Computed values

Compound; Symmetry; System; Theory; Theoretical band gap [eV]
TlGaPAs; Pmm2; -0.75% biaxial strain in the (001) plane; DFT-PBE; 0.00